DFT results

formula, symmetry, system, expt., method, remark, result
ordered Mg₀.₂₅Zn₀.₇₅Se₀.₅Te₀.₅, No. 8, -, -, PET-OMAD-S (machine-learned potential), -, ΔH_f -0.65 eV atom⁻¹
potassium lithium antimonide (K₂LiSb), No. 216, -, -, r2SCAN, -, hole effective mass m_h* harmonically averaged over directions 0.467 m0
Mg₂Ga intermetallic, No. 189, -, "Mg2Ga (P-62c): formation enthalpy -27.2 kJ/mol (derived from measured fusion and liquid mixing enthalpies, fusion and mixing calorimetry)", r2SCAN, -, ΔH_f -0.16 eV atom⁻¹
cadmium tin selenide (Cd₃SnSe₄), No. 121, lattice fixed to that of Cd₃ZnSe₄, -, HSE06, -, minimum optical phonon frequency ω_min at the Γ point (imaginary modes negative) -41.73 cm⁻¹
In₄LaY intermetallic, No. 216, -, -, WC, -, cell volume per atom 25.3 Å^3/atom
Ni₂AuSn₂ intermetallic, No. 156, at 3 GPa, -, HSE12, -, cell volume per atom 16.3 Å^3/atom
Cr3Si-type Ta₃Pt, -, -, -, HSE06, -, ΔH_f -0.51 eV atom⁻¹
δ-Al₃Ni₂, -, uniaxial [11-20] strain of -1%, -, r2SCAN, without LO-TO splitting, highest Γ-point phonon frequency 389 cm⁻¹